Compound; Symmetry; System; Functional; Remark; Result
monoclinic ZrO2; P21/c; Mg_Zr–N_O pair, charge 0, spin 1/2, on the O site with 3 Zr at a mean 2.09 Å, about C1 symmetry, nucleus: Zr with 7 O at 2.06 to 2.28 Å, 3.02 Å from the atom with the most spin; HSE06; "the isotropic part is numerically unsure by about 3 MHz; the isotropic part lacks core polarization"; ⁹¹Zr Fermi contact term A_iso -14.5 MHz
4H-SiC; -; Si_C–F_i pair, ground-state structure at each charge state q; HSE06; not checked against measurements; "lowest of the three principal elastic dipole components, charge -1, Fermi level pinned to the VBM (positive = lattice dilation) 30.9 eV; P2 (principal elastic dipole components ordered P1 ≤ P2 ≤ P3, positive = expansive), q = -1, EF = E_VBM 32.8 eV; highest elastic dipole principal value for the defect with charge -1, Fermi level at the top of the valence band (expansion positive) 39.1 eV"
polar orthorhombic (Pca21) HfO2 with La on 6.25% of the cation sites and Nb on 6.25% of the cation sites; -; (001) film at +2% biaxial strain, one quasi-random Hf28La2Nb2O64 cell, lowest unconstrained path found for polarization reversal in 32 formula units; r2SCAN+rVV10; -; "volume per cation at the transition state 35.03 Å3; calculated bandgap energy (at the transition state) 3.6 eV"
reconstructed m-HfO2(001) (initially bare) with 11.4 per nm² of O→2 F substitutions; -; recoil ejection of HfF4 from the surface, outward-normal kick to the whole HfF4 group incl. shared ligands, 2 Hf-O, 1 Hf-F and 4 F-Hf bonds to the surface, Hf 1.22 Å below the highest atom, 1.06 nm² cell, 0 K, one trajectory, 19.1 eV recoil; r2SCAN molecular dynamics; may be off, as the trajectory didn't conserve energy well; "ΔE_pot(t = 14.78 fs) 2.41 eV; ΔE_pot(t = 29.65 fs) 4.48 eV; ΔE_pot(t = 47.9 fs) 6.32 eV; ΔE_pot(t = 64.85 fs) 8.11 eV; ΔE_pot(t = 85.54 fs) 9.28 eV; ΔE_pot(t = 108.88 fs) 9.94 eV"